- Pb2Sn6Se7S (Cm), -1% biaxial strain in the (010) plane: rev-vdW-DF2 mean atomic volume 27 Å3/atom
- HfS₂Br₂ (C2/m): r²SCAN+D3(BJ) calculated bandgap 1.9 eV
- Ta₃Cr₄ (I4/mmm): MACE-MPA-0 (machine-learned potential) (remark: without LO-TO splitting) highest-frequency Γ mode without LO–TO splitting 266 cm-1
- Nb2W5 (R-3m): MACE-MPA-0 (machine-learned potential) lowest Γ-point phonon frequency excluding acoustic modes (imaginary reported as negative) 134.9 cm-1